Q: What does HSE06 on r2SCAN geometries give for Si-site V at a perfect (undissociated) screw dislocation in carborundum (F-43m) (Burgers vector 1/2⟨110⟩, line along ⟨110⟩, core structure: glide set, reconstructed with a double period, one defect per 12.3 Å of line) (remark: not checked against measurements)?
A: The most stable charge state (at the core, Fermi level at mid-gap) is 0.00 e, the most stable charge state (in the bulk, Fermi level at mid-gap) is 1 e, the transition level above the bulk valence band (+1/0, at the core) is 0.84 eV, the transition level above the bulk valence band (0/-1, at the core) is 1.87 eV, the transition level above the bulk valence band (+1/0, in the bulk) is 1.16 eV and the transition level above the bulk valence band (0/-1, in the bulk) is 2.08 eV.

Task: estimate the r2SCAN result for a Ga atom (bonded to 4 O; 3.03 Å from the defect) at an O vacancy holding one H (charge -1; as H on metal; the missing O was bonded to 1 Ga and 3 Zn; nearest metals Ga at 1.7 Å, Zn at 1.9 Å, Zn at 2.1 Å, Zn at 2.3 Å and Ga at 3.5 Å) in amorphous Ga-Zn oxide (Ga:Zn = 1:2) (remark: such values missed their lab check; a learned potential made the glass; metals trap two of the electrons, and in HSE06 such forms are almost never as stable as charge +1).
Answer: quadrupole coupling C_Q of ⁷¹Ga -17.4 MHz and field-gradient asymmetry η 0.63

Q: What does r2SCAN+rVV10 give for fully dehydroxylated, siloxane-bridged α-quartz SiO2(0001) following uptake of 2.8 HCl/nm² on the clean surface (simulation cell with a 1.44 nm² cross-section parallel to the surface) (remark: a rebuilt layer, which a real surface needn't reach)?
A: The shift of the vacuum level from the unmodified surface (against the potential deep in the slab) is -0.22 eV.

Q: What does r2SCAN-D4/SMD//B3LYP-D4 give for Si–N bond cleavage in water of the SiON model cluster Si(OSiH3)3–NHSiH3 by HF2⁻ accompanied by NH4⁺ (associative reaction path, 1 M etchant as a preformed complex, 3 added explicit waters) (remark: this method missed its lab check)?
A: The Gibbs energy of the product complex relative to the separated reactants (25 °C) is -29.0 kJ/mol.